Calculations on SiCl4 adsorbed on bare Rh(111) (coverage 1.01 per nm², intact) with rev-vdW-DF2 (remark: at best metastable, as a reacted form is lower in r2SCAN+rVV10) yield a shortest Cl(adsorbate)-Rh(surface) bond length of 2.81 Å.
Calculations on an O atom (bonded to 3 In; 3.71 Å from the defect) at an O vacancy (charge 0; the missing O was bonded to 1 In, 1 Ga and 1 Zn; nearest metals Zn at 1.6 Å, Ga at 1.8 Å, In at 2.5 Å, Zn at 2.6 Å and In at 3.1 Å) in InGaZnO$_4$ (amorphous, low density, 5.24 g/cm³) with r2SCAN (remark: not checked against measurements; a learned potential made the glass; with the core hole its sign may differ) yield an O 1s binding energy shift in the initial-state approximation, relative to the O mean in the pristine film of -0.71 eV and an O 1s binding energy shift in the initial-state approximation, relative to the same atom without the defect of 0.03 eV.
With r2SCAN+rVV10//rev-vdW-DF2, we obtain for the dissociation of adsorbed CH$_3$N into adsorbed CH$_2$N and H on the Co/Si-terminated CoSi(100) surface (remark: not checked against measurements; the slab's lower magnetic state isn't used) a reaction energy at infinite separation of the adsorbed species of 0.34 eV.
With ωB97X-D3(BJ), we obtain for gaseous SeH(OtBu)⁺ (doublet, cation of: (tert-butoxo)hydridoselenium) (remark: the ion is at best metastable) a zero-point vibrational energy of 3.658 eV.